DFT-r2SCAN gives La12InSi6 (Im-3) an absorption cross section per unit volume of a small sphere in water from 400 to 700 nm of 19 μm²/μm³ and an absorption cross section per unit volume of a small sphere in water from 700 to 1350 nm of 4.7 μm²/μm³.